Simulation summary

RPBE run on Sn-decorated (0001) Σ7 twist GB in HCP Ru, 0.75 at/nm² of solute (remark: the same calculation in r2SCAN missed its lab check) finished: segregation energy from its most stable site in bulk Ru (negative if bound) (most stable site) = -0.72 eV